First-principles data

(101) face of α-cristobalite (SiO2) bearing 4.9 single silanols (≡Si–OH) per square nanometre, reaction Ga-O-H* + ZnEt2 → Ga-O-ZnEt* + C2H6 (next cycle's ligand exchange; following O-H* + GaMe3 → O-GaMe2* + CH4 and then O-GaMe2* + H2O → O-GaMe(OH)* + CH4 and then O-GaMe(OH)* + H2O → O-Ga(OH)2* + CH4; the grafted Ga is bonded to one O and one OH of the surface), computational cell spanning 1.63 nm^2 | r2SCAN+rVV10 (remark: the starting surface has a lower form) | TS bond length of the new H-C bond: 1.45 Å | TS bond length of the new Zn-O bond: 2.04 Å | saddle-point distance R(O···H) of the bond broken in the reaction: 1.24 Å | saddle-point distance R(Zn···C) of the bond broken in the reaction: 2.15 Å | lower bound on the imaginary barrier frequency ω‡: 1297 cm-1